DFT results

We ran PET-MAD-S 1.6 (machine-learned potential) on SrGa6 (P4/mmm, tetragonal) and found that its formation energy is -0.32 eV per atom.

When PbGe9 (Cm, monoclinic) is calculated with r²SCAN+rVV10, the formation energy is 0.08 eV per atom.

We ran SevenNet-0 (machine-learned potential) on BaRh3Sn2 (P6/mmm, hexagonal) and found that its formation energy is -0.60 eV per atom.

We ran r²SCAN+rVV10 on Pb3Zn3Te4Se2 (P1, triclinic) and found that its formation energy is -0.37 eV per atom.